[r²SCAN] Li4GeO4 [Cmcm, orthorhombic]: formation energy per atom = -2.1 eV atom⁻¹
[r2SCAN+rVV10] CsYCdTe3 [Cmcm]: formation energy per atom = -1.3 eV atom⁻¹
[r²SCAN] Ga3O3N [R-3m, rhombohedral]: formation energy per atom = -1.6 eV atom⁻¹
[r²SCAN] Hf2TaGe6 [C222, orthorhombic]: formation energy per atom = -0.4 eV atom⁻¹
[r²SCAN] LaRhSiN [P4/nmm, tetragonal]: formation energy per atom = -1.4 eV atom⁻¹
[r2SCAN+rVV10] RbAlP2Se7 [C2, monoclinic]: formation energy per atom = -0.5 eV atom⁻¹
[r²SCAN] Ba2AgGa4Ge3 [P-4m2]: formation energy per atom = -0.4 eV atom⁻¹
[r²SCAN] La5Sc4Au4 [I4/m, tetragonal]: formation energy per atom = -0.5 eV atom⁻¹
[r²SCAN] HfFeCo2 [R-3m, rhombohedral]: formation energy per atom = -0.2 eV atom⁻¹
[r²SCAN] Tc2SbO6 [C2/c]: formation energy per atom = -1.6 eV atom⁻¹
[r²SCAN] LuZn3GaO6 [R3m]: formation energy per atom = -2.2 eV atom⁻¹
[r²SCAN] ZrIrIn [Pnma, orthorhombic]: formation energy per atom = -0.7 eV atom⁻¹